According to LAK on r2SCAN geometries, an O atom (bonded to 1 In, 2 Ga and 1 Zn; 3.59 Å from the defect) at interstitial H (charge -1; as a hydroxyl; nearest metals Ga at 2.4 Å, In at 2.5 Å, Zn at 2.5 Å, In at 2.8 Å and In at 2.8 Å) in amorphous InGaZnO4 cooled from the melt at 270 K/ps (remark: such values missed their lab check; a learned potential made the glass; metals trap two of the electrons, and in HSE06 such forms are almost never as stable as charge +1; includes a lasting rearrangement of the glass) has a C_Q(¹⁷O) of 2.03 MHz.